First-principles data

Formula	Case	Functional	Remark	Result
reaction of adsorbed H2O with adsorbed I to give adsorbed HI and OH on silicon-terminated IrSi(011) (lattice constants b < a < c)	-	r2SCAN+rVV10//rev-vdW-DF2	not checked against measurements	ΔE of reaction with adsorbates at infinite separation 0.59 eV
the reaction Me-amd* + HI* → HMe-amd* + I* on Ni(111)	HMe-amd: N,N'-dimethylacetamidine, Me-amd: N,N'-dimethylacetamidinate	r2SCAN+rVV10//rev-vdW-DF2	not checked against measurements	ΔE of reaction with adsorbates at infinite separation -1.80 eV
β-Si3N4(0001) with 6.0 OH and 6.0 NH per nm²	reaction O-H* + SiMe3(NMe2) → O-SiMe3* + HNMe2 (SiMe3(NMe2) = (dimethylamino)trimethylsilane), 1.50 nm² cell	ωB97M-V//r2SCAN+rVV10	not checked against measurements; the slab has a lower form	reaction energy from the separated reactants to the adsorbed products -1.58 eV; overall reaction energy, separated reactants to separated products -1.05 eV; product desorption energy 0.53 eV
Al–Cl bond cleavage in Al(N(CH3)2)3Cl* to give Al(N(CH3)2)3* and Cl* on the Al-terminated (110) surface of Al3Ti	-	optB88-vdW//rev-vdW-DF2	this method puts whole depositions too far uphill	ΔE of reaction with adsorbates at infinite separation -0.06 eV
step in which adsorbed CH3CHC(O)CHCCC and adsorbed O react to give adsorbed CH2CHC(O)CHCCC and adsorbed OH on Ir(211)	-	optB88-vdW//rev-vdW-DF2	not checked against measurements	ΔE of reaction with adsorbates at infinite separation -0.17 eV
pristine W(110)	reaction Hf(OiPr)4 → Hf(OiPr)3* + OiPr* (Hf(OiPr)4 = tetraisopropoxohafnium) at a full inhibitor layer of butanethiol (bound by BuSH → C4H9* + S* + ½ H2; 2.7 per nm²), 1.48 nm² cell	rev-vdW-DF2//r2SCAN+rVV10	not checked against measurements; the inhibitors move aside, over an unknown barrier	reaction energy from the separated reactants to the adsorbed products -0.79 eV
reaction Rh(CH3CH(CH2)CH3)F* → Rh(CH3CH(CH2)CH3)* + F* on Al/Rh-terminated RhAl(110)	-	RPBE//rev-vdW-DF2	this method puts whole depositions too far uphill	ΔE of reaction with adsorbates at infinite separation -0.59 eV
elementary step SiH3N(C(CH3)(NCH3))(CH3)* → SiH3* + Me-amd* on the (10-15) surface of ruthenium	Me-amd: N,N'-dimethylacetamidinate	optB88-vdW//rev-vdW-DF2	not checked against measurements	ΔE of reaction with adsorbates at infinite separation -0.26 eV